Formula	Symmetry	System	Method	Atomic volume [A^3/atom]
ZrS1.487O0.513	P-3m1	random alloy	r2SCAN+rVV10	21.6